First-principles data

PBEsol run on NaRuS2 (P-3m1) (remark: without LO-TO splitting) finished: maximum zone-center phonon frequency (no LO-TO splitting) = 316 cm-1